{"compound": "BaSrSi(100)", "space_group": "Pnma", "system": "12.6 Å film", "method": "HSE06 hybrid DFT", "CBM depth below vacuum [eV]": 1.53}
{"compound": "V2CS", "space_group": "R-3m", "method": "HSE06 hybrid DFT", "density of states N(E) averaged over approximately E_F ± 0.2 eV [states/eV per atom]": 0.413, "⟨v_F⟩ [10⁵ m/s]": 4.498}